First-principles data

intermetallic MoNi3 (space group Pmmn), (010)-oriented surface, terminated by half a layer of Ni over MoNi by r2SCAN => outward relaxation of surface Ni atoms relative to the slab center -0.19 Å
monoclinic hafnium dioxide (space group P21/c), Sc–F defect pair (Sc_Hf–F_O) by HSE06 (remark: shallow levels aren't counted) => highest stable charge state 1 e, minimum stable charge -1 e
Cr5Si3B (space group P63/mcm), (0001)-oriented surface, terminated by Cr2B over Cr3Si3 by r2SCAN => work function 3.48 eV
cobalt chromium chloride CoCrCl6 (space group C2) by HSE06 => theoretical 1L band gap 3.49 eV
monoclinic ZrO2 (space group P21/c), C on O's site next to interstitial F by HSE06 (remark: C_O–F_i can rearrange into a lower defect; F_i can rearrange into a lower defect) => pairing energy for (C_O-F_i)^{3-} from C_O^{2-} + F_i^{-} (positive means attraction) -0.15 eV
normal spinel magnesium orthotitanate, Mg self-interstitial (Mg_i) by r²SCAN with HSE06 band edges (remark: further charges may be stable) => emission linewidth at 300 K for hole capture by the +1 charge state 0.69 eV
lutetium tantalate (space group I41/a), Lu self-interstitial (Lu_i), in the growth that favours it most by r²SCAN with HSE06 band edges => midgap formation energy 2.93 eV
LaI2F (space group P63/mmc) by r²SCAN+rVV10 => E above hull 0.0 meV atom⁻¹, E_coh per atom 4.73 eV/atom, mass density 5.49 g cm⁻³, formation energy with SOC -2.717 eV/atom